Calculated properties

## 4H-SiC, oxygen interstitial next to a nitrogen interstitial, 4H polytype, charge 0, spin 1/2, about Cs symmetry, nucleus: Si with 1 N at 1.72 Å and 3 C at 1.84 to 1.88 Å, 1.72 Å from the atom with the most spin
PBEsol on HSE06 geometries results
remark: this charge is never the stable one
N↑ − N↓ in the atom's Voronoi cell: 0.003 electrons

## β-Si₃N₄ (P6₃/m), substitutional zirconium impurity at the silicon site, charge -1, spin 1/2, about Cs symmetry, nucleus: Si with 4 N at 1.72 to 1.76 Å, 3.58 Å from the atom with the most spin, mean of 2 alike
DD-PBE0 on HSE06 geometries results
N↑ − N↓ in the atom's Voronoi cell: 0.004 electrons

## α-quartz SiO₂ (P3₂21), substitutional phosphorus impurity at the silicon site next to a substitutional nitrogen impurity at the oxygen site, charge -1, spin 1/2, about C1 symmetry, nucleus: Si with 4 O at 1.61 to 1.62 Å, 3.03 Å from the atom with the most spin
hybrid DFT (HSE06) results
remark: this charge is never the stable one
N↑ − N↓ in the atom's Voronoi cell: 0.006 electrons
PAW-sphere s spin population of the atom: 0.003 electrons
atomic p spin population ρ_p (PAW sphere): 0.003 electrons

## diamond cubic Si, carbon interstitial next to a sulfur substitutional, charge +1, spin 1/2, about Cs symmetry, nucleus: Si with 1 C at 1.89 Å and 3 Si at 2.35 to 2.43 Å, 1.89 Å from the atom with the most spin
hybrid DFT (HSE06) results
N↑ − N↓ in the atom's Voronoi cell: 0.006 electrons
PAW-sphere s spin population of the atom: -0.004 electrons
atomic p spin population ρ_p (PAW sphere): -0.011 electrons
d-orbital spin population in the atom's PAW sphere: 0.010 electrons

## polar orthorhombic HfO₂ (Pca2₁), substitutional carbon impurity at the oxygen site, charge -1, spin 1/2, on the O site with 4 Hf at a mean 2.18 Å, about C1 symmetry, nucleus: Hf with 6 O at 2.04 to 2.28 Å and 1 C at 2.19 Å, 2.19 Å from the atom with the most spin
hybrid DFT (HSE06) results
remark: the electron may be partly the host's own
N↑ − N↓ in the atom's Voronoi cell: 0.058 electrons
PAW-sphere s spin population of the atom: 0.002 electrons
atomic p spin population ρ_p (PAW sphere): 0.004 electrons
d-orbital spin population in the atom's PAW sphere: 0.053 electrons

## HfSiO4 (I41/amd), Si on Hf's site, charge +1, spin 1/2, about C1 symmetry, nucleus: Hf with 8 O at 2.06 to 2.52 Å, 2.15 Å from the atom with the most spin
hybrid DFT (HSE06) results
remark: a lower, rearranged state exists
N↑ − N↓ in the atom's Voronoi cell: -0.010 electrons
atomic p spin population ρ_p (PAW sphere): -0.001 electrons
d-orbital spin population in the atom's PAW sphere: -0.010 electrons

## zinc-blende SiGe, vacant silicon site, an ordered alloy, charge -1, spin 3/2, about Td symmetry, nucleus: Si with 4 Ge at 2.40 to 2.41 Å, 6.17 Å from the atom with the most spin, mean of 12 alike
r2SCAN on HSE06 geometries results
N↑ − N↓ in the atom's Voronoi cell: 0.018 electrons

## sinoite (Si₂N₂O), substitutional copper impurity at the silicon site, charge -1, spin 1, about C1 symmetry, nucleus: Si with 1 O at 1.63 Å and 3 N at 1.69 to 1.74 Å, 3.14 Å from the atom with the most spin
r2SCAN on HSE06 geometries results
N↑ − N↓ in the atom's Voronoi cell: 0.004 electrons

## zinc-blende InP (F-43m), vacancy of In, charge -2, spin 1/2, about C3v symmetry, nucleus: P with 3 In at 2.51 to 2.53 Å, 4.0 Å from the atom with the most spin, mean of 3 alike
DD-PBE0 on HSE06 geometries results
N↑ − N↓ in the atom's Voronoi cell: 0.022 electrons

## anatase (TiO₂), substitutional iron impurity at the titanium site, charge -1, spin 5/2, about D2d symmetry, nucleus: Fe with 6 O at 1.98 to 2.04 Å, part of the defect and with the most spin
DD-PBE0 on HSE06 geometries results
N↑ − N↓ in the atom's Voronoi cell: 4.202 electrons

## InGaZnO4 (P2/m), F on O's site next to Li on Zn's site, Ga and Zn ordered in rows, charge +1, spin 1/2, on the O site with 3 In and 1 Zn at a mean 2.12 Å, about Cs symmetry, nucleus: In with 6 O at 2.14 to 2.24 Å, 4.58 Å from the atom with the most spin, mean of 2 alike
DD-PBE0 on HSE06 geometries results
N↑ − N↓ in the atom's Voronoi cell: 0.000 electrons

## bixbyite In₂O₃ (Ia3̄), substitutional iron impurity at the indium site, charge +1, spin 2, on the In site with 6 O at a mean 2.19 Å, about C2 symmetry, nucleus: Fe with 6 O at 1.87 to 2.15 Å, part of the defect and with the most spin
r2SCAN on HSE06 geometries results
N↑ − N↓ in the atom's Voronoi cell: 3.538 electrons

## monoclinic ZrO₂, oxygen divacancy, charge -1, spin 1/2, on the O site with 4 Zr at a mean 2.21 Å and the O site with 4 Zr at a mean 2.21 Å, about Ci symmetry, nucleus: Zr with 6 O at 2.05 to 2.29 Å, 3.36 Å from the atom with the most spin, mean of 2 alike
r2SCAN on HSE06 geometries results
N↑ − N↓ in the atom's Voronoi cell: 0.059 electrons

## diamond-cubic Ge, vacancy, at the measured lattice, charge -3, spin 1/2, about C1 symmetry, nucleus: Ge with 4 Ge at 2.45 to 2.49 Å, 4.31 Å from the atom with the most spin
DD-PBE0 on HSE06 geometries results
remark: probably depends on the cell's size; sensitive to the k-mesh
N↑ − N↓ in the atom's Voronoi cell: 0.033 electrons